First-principles data

According to optB88-vdW, a (11-20)-oriented Sc2N surface (space group P6_3mc) (9.6 Å thick layer) has an E_vac − E_F of 2.38 eV.